Computed values

| formula | system | functional | remark | energy of the segregated solute minus that of the solute on a substitutional site in bulk Mo [eV] |
|---|---|---|---|---|
| Cl atom at the Σ3 twist boundary on the (110) plane of bcc Mo | substituting on the most compressed Mo site, one solute atom per 0.84 nm² | r²SCAN | this method missed its lab check | 0.01 |